Calculated properties

[LAK on r2SCAN geometries] InGaZnO4 (amorphous, quench rate = 3 K/ps), O atom (bonded to 2 In and 1 Ga at 1.84 to 2.15 Å), non-defective cell, melt-quench realization 3 (remark: such values missed their lab check; a learned potential made the glass): ¹⁷O NMR quadrupolar coupling parameter C_Q = 4.92 MHz